Calculated properties

| Compound | Case | Method | Remark | Stable charge state at the VBM of amorphous Al2O3 [e] | Thermodynamically stable charge state for E_F at the a-Al2O3 CBM [e] |
|---|---|---|---|---|---|
| O vacancy in the vicinity of the a-SiO2/a-Al2O3 interface | site in the amorphous SiO2 film, 5.9 Å off interface 2, CN = 2 (Si) | HSE06 | one site in one model; shallow levels aren't counted | 2 | 0.00 |